* alpha-quartz SiO₂, defect pair of interstitial F and C at the O position: r²SCAN (remark: C_O–F_i(+3) can rearrange into a lower defect; C_O–F_i(+3) may not be converged; C_O–F_i can rearrange into a lower defect; the host may rearrange around C_O–F_i(+3)) (+3/+1) charge transition level above the VBM 0.25 eV
* monoclinic MgBe₂S₃ (Cc, #9), S monovacancy, 4a (0.36, 0.23, 0.63): r2SCAN with HSE06 band edges (remark: further charges may be stable) (+2/+1) charge transition level above the VBM 2.20 eV, (+2/+1) charge transition level below the CBM 1.92 eV, (+1/0) charge transition level above the VBM 2.57 eV, donor ionization energy (+1/0) 1.55 eV
* monoclinic Cu₂CdGeTe₃S (Cm, #8), F at the Te position, 2a (0.63, 0, 0.19): HSE06 (+1/−1) charge transition level above the VBM 0.61 eV, (+1/−1) charge transition level below the CBM 0.14 eV
* monoclinic YSc₂In₃Se₆ (C2/m, #12), In monovacancy, Wyck. 4h, x/a = 0, y/b = 0.16, z/c = 0.5: DD-RSH-CAM acceptor ionization energy (0/−1) 0.00 eV, (0/−1) charge transition level below the CBM 0.76 eV
* monoclinic Ca₅SeS₄ (C2/m, #12), Se monovacancy: r2SCAN with HSE06 band edges (remark: further charges may be stable) (+2/+1) charge transition level above the VBM 1.58 eV, (+2/+1) charge transition level below the CBM 1.66 eV, (+1/0) charge transition level above the VBM 2.67 eV, donor ionization energy (+1/0) 0.56 eV
* tetragonal CuAl₃As₂Se₂ (P-4m2, #115), O at the As position: r2SCAN with HSE06 band edges (+1/0) charge transition level above the VBM 1.02 eV, donor ionization energy (+1/0) 1.01 eV, acceptor ionization energy (0/−1) 1.05 eV, (0/−1) charge transition level below the CBM 0.98 eV
* BaLa2O4 (Pnma), interstitial H: r2SCAN with HSE06 band edges (remark: further charges may be stable) (+1/−1) charge transition level above the VBM 3.21 eV, (+1/−1) charge transition level below the CBM 1.33 eV
* HfZrO4 (Cmmm), Cr on Zr's site: r2SCAN with HSE06 band edges (+2/+1) charge transition level above the VBM 0.81 eV, (+2/+1) charge transition level below the CBM 4.49 eV, (+1/0) charge transition level above the VBM 1.11 eV, donor ionization energy (+1/0) 4.18 eV, acceptor ionization energy (0/−1) 1.64 eV, (0/−1) charge transition level below the CBM 3.65 eV
* ZrSnF6 (P2/c), interstitial H: r2SCAN+rVV10 with HSE06 band edges (remark: further charges may be stable) (+1/−1) charge transition level above the VBM 3.19 eV, (+1/−1) charge transition level below the CBM 1.84 eV
* wurtzite GaP (P63mc), Zn on Ga's site: HSE06 acceptor ionization energy (0/−1) 0.06 eV, (0/−1) charge transition level below the CBM 2.11 eV [observed: GaP (F-43m): defect level above the valence band = 0.07 eV (for Zn, acceptor); GaP (zincblende, F-43m): defect level above the valence band = 0.0697 eV (for Zn, shallow acceptor, Ga site)]
* orthorhombic La₃BO₃N₂ (Pnma, #62), C at the O position, Wyckoff 4c, x = 0.4, y = 0.25, z = 0.42: r2SCAN with HSE06 band edges (+2/+1) charge transition level above the VBM 0.62 eV, (+2/+1) charge transition level below the CBM 1.53 eV, (+1/0) charge transition level above the VBM 1.34 eV, donor ionization energy (+1/0) 0.81 eV, acceptor ionization energy (0/−1) 1.41 eV, (0/−1) charge transition level below the CBM 0.74 eV
* β-Ga₂O₃ (C2/m, #12), defect pair of Zn at the Ga position and Ti at the Ga position: r²SCAN (+2/+1) charge transition level above the VBM -0.35 eV, (+1/0) charge transition level above the VBM 0.00 eV, acceptor ionization energy (0/−1) 3.50 eV
* orthorhombic Mg₃HgO₄ (Cmmm, #65), interstitial H: HSE06 (remark: further charges may be stable) (+1/0) charge transition level above the VBM 2.15 eV, donor ionization energy (+1/0) 0.00 eV
* monoclinic YBS₃O₁₂ (C2/c, #15), Si at the B position: r2SCAN with HSE06 band edges (+1/−1) charge transition level above the VBM 4.18 eV, (+1/−1) charge transition level below the CBM 3.39 eV
* monoclinic AsS₂ (P2₁, #4), Cl at the S position, 2a (0.32, 0.51, 0.44): HSE06 (+1/−1) charge transition level above the VBM 1.14 eV, (+1/−1) charge transition level below the CBM 0.92 eV
* 3C-SiC (F-43m), Cl on C's site: DD-RSH-CAM (remark: further charges may be stable) (+3/+2) charge transition level above the VBM 1.52 eV, (+3/+2) charge transition level below the CBM 0.94 eV, (+2/+1) charge transition level above the VBM 1.86 eV, (+2/+1) charge transition level below the CBM 0.59 eV, donor ionization energy (+1/0) 0.04 eV
* rhombohedral Sr₄Se₃S (R-3m, #166), N at the Se position, Wyckoff 6c, x = 0, y = 0, z = 0.25: HSE06 (+1/0) charge transition level above the VBM 0.67 eV, donor ionization energy (+1/0) 2.43 eV, acceptor ionization energy (0/−1) 1.48 eV, (0/−1) charge transition level below the CBM 1.61 eV
* triclinic Ag₂CdZn₃Ga₂S₈ (P1, #1), Ga monovacancy, 1a (0.49, 0.34, 1.0): r2SCAN with HSE06 band edges (−1/−2) charge transition level above the VBM 1.71 eV, (−1/−2) charge transition level below the CBM 0.95 eV, (−2/−3) charge transition level above the VBM 1.94 eV, (−2/−3) charge transition level below the CBM 0.72 eV
* tetragonal Cd₄Te₂SeS (I-42m, #121), Se monovacancy: DD-RSH-CAM (remark: further charges may be stable) (+2/0) charge transition level above the VBM 1.29 eV, (+2/0) charge transition level below the CBM 0.47 eV
* BiAl2Se4 (P4/nnc), P on Se's site: r2SCAN+rVV10 with HSE06 band edges (remark: further charges may be stable) acceptor ionization energy (0/−1) 0.88 eV, (0/−1) charge transition level below the CBM 2.14 eV
* CuPt-ordered InGaP₂ (R3m, #160), P monovacancy, 3a (0, 0, 0.62): HSE06 (+1/0) charge transition level above the VBM 0.95 eV, donor ionization energy (+1/0) 0.53 eV, acceptor ionization energy (0/−1) 1.07 eV, (0/−1) charge transition level below the CBM 0.41 eV
* monoclinic Sc₂(SeO₃)₂(SeO₄) (P2₁/c, #14), F at the O position, reduced coordinates (0.23, 0.53, 0.48), position 4e: r2SCAN with HSE06 band edges (+1/0) charge transition level above the VBM 2.70 eV, donor ionization energy (+1/0) 2.96 eV, acceptor ionization energy (0/−1) 3.33 eV, (0/−1) charge transition level below the CBM 2.33 eV
* BaPdTeO6 (P312), interstitial O: r2SCAN with HSE06 band edges (+1/0) charge transition level above the VBM 1.06 eV, donor ionization energy (+1/0) 2.26 eV
* tetragonal Na₅Nd₄Si₄O₁₆F (I-4, #82), Cl at the O position, at (x, y, z) = (0.11, 0.38, 0.03), Wyckoff 8g: DD-RSH-CAM (remark: 4f levels left out) (+1/−1) charge transition level above the VBM 6.78 eV, (+1/−1) charge transition level below the CBM 1.66 eV
* rhombohedral Tl₃SbS₃ (R3m, #160), Sb monovacancy: r2SCAN+rVV10 with HSE06 band edges (remark: further charges may be stable) (+2/+1) charge transition level above the VBM 0.26 eV, (+2/+1) charge transition level below the CBM 1.68 eV, (+1/−1) charge transition level above the VBM 0.96 eV, (+1/−1) charge transition level below the CBM 0.97 eV, (−1/−3) charge transition level above the VBM 1.32 eV, (−1/−3) charge transition level below the CBM 0.61 eV
* monoclinic NaCaSiO₃(OH) (P2₁, #4), interstitial O: r2SCAN with HSE06 band edges (remark: further charges may be stable) (+1/0) charge transition level above the VBM 1.21 eV, donor ionization energy (+1/0) 5.08 eV, (0/−2) charge transition level above the VBM 2.99 eV, (0/−2) charge transition level below the CBM 3.31 eV
* clinoenstatite-type MgGeO₃, N at the O position, on the 8f position with (x, y, z) = (0.14, 0.43, 0.6): r2SCAN with HSE06 band edges (+1/0) charge transition level above the VBM 0.92 eV, donor ionization energy (+1/0) 3.67 eV, acceptor ionization energy (0/−1) 2.23 eV, (0/−1) charge transition level below the CBM 2.37 eV
* monoclinic LaBi₃Se₆ (P2₁/m, #11), Fe at the La position: HSE06 acceptor ionization energy (0/−1) 0.08 eV, (0/−1) charge transition level below the CBM 1.50 eV
* triclinic AgZn₃InS₅ (P1, #1), Ag monovacancy, 1a (0, 0, 0): DD-RSH-CAM (remark: further charges may be stable) (+1/0) charge transition level above the VBM 0.26 eV, donor ionization energy (+1/0) 2.76 eV, acceptor ionization energy (0/−1) 0.27 eV, (0/−1) charge transition level below the CBM 2.76 eV
* tetragonal Cu₂AlBSe₄ (I-4, #82), vanadium at the Cu position, 2a (0, 0, 0): r2SCAN with HSE06 band edges (+2/+1) charge transition level above the VBM 0.33 eV, (+2/+1) charge transition level below the CBM 2.31 eV, (+1/0) charge transition level above the VBM 1.64 eV, donor ionization energy (+1/0) 1.00 eV, acceptor ionization energy (0/−1) 1.79 eV, (0/−1) charge transition level below the CBM 0.84 eV
* monoclinic InGaZnO₄ (P2/m, #10), W at the In position, ordered arrangement of the alloy atoms: PBE0 (+2/+1) charge transition level above the VBM 2.97 eV
* orthorhombic BiVO₄ (Pbcn, #60), interstitial O: r2SCAN with HSE06 band edges (+2/+1) charge transition level above the VBM 1.12 eV, (+2/+1) charge transition level below the CBM 2.61 eV, (+1/0) charge transition level above the VBM 1.29 eV, donor ionization energy (+1/0) 2.44 eV, (0/−2) charge transition level above the VBM 1.80 eV, (0/−2) charge transition level below the CBM 1.93 eV